Simulation summary

Q: What does transition-state theory on ωB97M-V//r2SCAN+rVV10 give for the reaction O-H* + Hf(NMe2)4 → O-Hf(NMe2)3* + HNMe2 (Hf(NMe2)4 = tetrakis(dimethylamido)hafnium) at a full inhibitor layer of (dimethylamino)trimethylsilane (bound by SiMe3(NMe2) + H* → SiC3H9* + C2H7N; 0.7 per nm²) on methylated amorphous SiO2 with 2.8 Si-CH3/nm² and 1.4 OH/nm² (model of SiOCH) (1.45 nm² periodic slab, gas held at 10 Pa) (remark: not checked against measurements; one patch of a glass that a learned potential made; the slab may have a lower form; with estimated vibrations)?
A: The kB T² d ln k_des/dT for the gaseous product at 250 °C is 0.57 eV and the common logarithm of k_des in s⁻¹ for the volatile product at 250 °C is 12.3.

Task: estimate the transition-state theory on optB88-vdW//r2SCAN+rVV10 result for the reaction [C4H4N]* + HfCl4 → Cl* + [C4H4N]HfCl3 at a full inhibitor layer of pyrrole (bound by pyrrole + OH* → C4H4N* + H2O; 3.3 per nm²) on amorphous HfO2 with 6.7×10¹⁴ OH/cm² (1.19 nm² periodic slab, gas held at 10 Pa) (remark: not checked against measurements; in the adsorbed product the ligand only bridges to the surface; one patch of a glass that a learned potential made; other bonds change too; with estimated vibrations).
Answer: kB T² d ln k_des/dT for the gaseous product at 250 °C 0.96 eV and common logarithm of k_des in s⁻¹ for the volatile product at 250 °C 10.0

Q: What does transition-state theory on optB88-vdW//r2SCAN+rVV10 give for the reaction O-H* + Ru(EtCp)2 → O-Ru(EtCp)* + EtCpH (Ru(EtCp)2 = bis(ethylcyclopentadienyl)ruthenium) at a full inhibitor layer of bis(dimethylamino)dimethylsilane (bound by SiMe2(NMe2)2 + H* → SiC4H12N* + C2H7N; 2.0 per nm²), less one molecule per cell, on β-Si3N4(0001) slab carrying 6.0 OH and 6.0 NH surface groups per nm² (1.50 nm² periodic slab, gas held at 10 Pa) (remark: not checked against measurements; the slab has a lower form; with estimated vibrations)?
A: The kB T² d ln k_des/dT for the gaseous product at 250 °C is 1.46 eV and the common logarithm of k_des in s⁻¹ for the volatile product at 250 °C is 5.6.

Q: What does transition-state theory on r2SCAN+rVV10 give for the reaction C3H9OSi* + H2 → C3H10OSi + H* at a full inhibitor layer of (dimethylamino)trimethylsilane (bound by SiMe3(NMe2) + H* → SiC3H9* + C2H7N; 2.7 per nm²) on amorphous MoO3 with 4.1 × 10¹⁴ OH/cm² (model of Mo native oxide) (1.46 nm² periodic slab, gas held at 10 Pa) (remark: this method missed its lab check on layers' densities and losses; one patch of a glass that a learned potential made)?
A: The kB T² d ln k_des/dT for the gaseous product at 250 °C is 0.56 eV, the log10 of the frequency factor for desorption of the gaseous product in s⁻¹ at 250 °C is 17.5 and the common logarithm of k_des in s⁻¹ for the volatile product at 250 °C is 12.2.

Task: estimate the transition-state theory on r2SCAN+rVV10 result for the reaction C4H10N* + H2O → BuNH2 + OH* at a full inhibitor layer of butylamine (bound by BuNH2 → C4H10N* + ½ H2; 2.5 per nm²) on bare ruthenium(0001) (1.57 nm² periodic slab, gas held at 10 Pa) (remark: this method missed its lab check on layers' densities and losses).
Answer: kB T² d ln k_des/dT for the gaseous product at 250 °C 1.26 eV, log10 of the frequency factor for desorption of the gaseous product in s⁻¹ at 250 °C 17.8 and common logarithm of k_des in s⁻¹ for the volatile product at 250 °C 5.6

Task: estimate the transition-state theory on rev-vdW-DF2//r2SCAN+rVV10 result for the reaction O-H* + HfCp(OMe)3 → O-Hf(C5H5)(OMe)2* + MeOH (HfCp(OMe)3 = (cyclopentadienyl)trimethoxohafnium) on wurtzite CoO(0001) with 5.7 bridging OH per nm² (a model of cobalt's native oxide) (1.40 nm² cell, gas at 10 Pa) (remark: not checked against measurements; this method nearly closes the oxide's gap).
Answer: kB T² d ln k_des/dT for the gaseous product at 250 °C 0.58 eV and common logarithm of k_des in s⁻¹ for the volatile product at 250 °C 11.4

Task: estimate the transition-state theory on HSE06-D3(BJ)//r2SCAN+rVV10 result for the reaction O-H* + HfCl4 → O-HfCl3* + HCl on amorphous Al2O3 with 7.2×10¹⁴ OH/cm² (1.11 nm² periodic slab, gas held at 10 Pa) (remark: not checked against measurements; one patch of a glass that a learned potential made; other bonds change too; the slab has a lower form).
Answer: kB T² d ln k_des/dT for the gaseous product at 250 °C 0.21 eV and common logarithm of k_des in s⁻¹ for the volatile product at 250 °C 12.5

Task: estimate the transition-state theory on r2SCAN+rVV10 result for the reaction O-H* + Hf(OtBu)4 → O-Hf(OtBu)3* + tBuOH (Hf(OtBu)4 = tetrakis(tert-butoxo)hafnium) on amorphous TiO2 with 4.1×10¹⁴ OH/cm² (1.46 nm² periodic slab, gas held at 10 Pa) (remark: not checked against measurements; an upper limit; one patch of a glass that a learned potential made; the path is probably at a poor site).
Answer: kB T² d ln k_des/dT for the gaseous product at 250 °C 0.70 eV, log10 of the frequency factor for desorption of the gaseous product in s⁻¹ at 250 °C 18.5 and common logarithm of k_des in s⁻¹ for the volatile product at 250 °C 11.8

Q: What does transition-state theory on rev-vdW-DF2//r2SCAN+rVV10 give for the reaction O-H* + Ru(dmpd)2 → O-Ru(dmpd)* + Hdmpd (Ru(dmpd)2 = bis(2,4-dimethylpentadienyl)ruthenium) on Cu2O(100) with 5.6 bridging OH/nm² (model of native copper oxide) (1.43 nm² periodic slab, gas held at 10 Pa) (remark: not checked against measurements)?
A: The kB T² d ln k_des/dT for the gaseous product at 250 °C is 0.81 eV and the common logarithm of k_des in s⁻¹ for the volatile product at 250 °C is 11.6.

Q: What does transition-state theory on ωB97M-V//r2SCAN+rVV10 give for the reaction [C4H9S]* + Hf(NMe2)4 → NMe2* + [C4H9S]Hf(NMe2)3 (Hf(NMe2)4 = tetrakis(dimethylamido)hafnium) at a full inhibitor layer of butanethiol (bound by BuSH + OH* → C4H9S* + H2O; 3.0 per nm²) on hydroxylated monoclinic ZrO2 (-111) surface with a bridging OH density of 4.5 nm⁻² (1.33 nm² periodic slab, gas held at 10 Pa) (remark: not checked against measurements; in the adsorbed product the ligand only bridges to the surface; with estimated vibrations)?
A: The kB T² d ln k_des/dT for the gaseous product at 250 °C is 1.68 eV and the common logarithm of k_des in s⁻¹ for the volatile product at 250 °C is 8.3.

Task: estimate the transition-state theory on r2SCAN+rVV10 result for the reaction [C4H10O3P]H* + Hf(NMe2)4 → [C4H10O3P]Hf(NMe2)3* + HNMe2 (Hf(NMe2)4 = tetrakis(dimethylamido)hafnium) at a full inhibitor layer of butylphosphonic acid (bound by BuPO3H2 → PC4H10O3* + H*; 3.8 per nm²) on bare TiSi2 (C54) (001) (1.57 nm² periodic slab, gas held at 10 Pa) (remark: not checked against measurements; other bonds change too; the slab has a lower form; with estimated vibrations).
Answer: kB T² d ln k_des/dT for the gaseous product at 250 °C 0.90 eV, log10 of the frequency factor for desorption of the gaseous product in s⁻¹ at 250 °C 18.6 and common logarithm of k_des in s⁻¹ for the volatile product at 250 °C 9.9